DFT results

hexagonal GdPdSb (10-10) surface (P6_3mc), 11.8-Å-thick slab / PBEsol / surface energy σ: 1.4 J/m²